According to hybrid DFT (HSE06), the point defect K_Si in zircon (ZrSiO4) has a d_NN(K–O) at q = -1 of 2.28 Å, a displacement of K from the lattice site in charge state -1 of 0.93 Å, a d_NN(K–O) at q = -3 of 2.19 Å and a displacement of K from the lattice site in charge state -3 of 1.04 Å.